DFT results

Task: estimate the DFT-r2SCAN result for TiCrV2O8 (space group No. 12).
Answer: largest local spin magnetic moment μ_spin 2.870 μ_B

Task: estimate the DFT-PBEsol result for a neutral Na vacancy defect (4-fold site) in Na3CuO2 (space group No. 72) (supercell size: 24 atoms).
Answer: average outward breathing displacement of the defect's nearest neighbours 0.009 Å and maximum host-atom displacement Δr_max 2.407 Å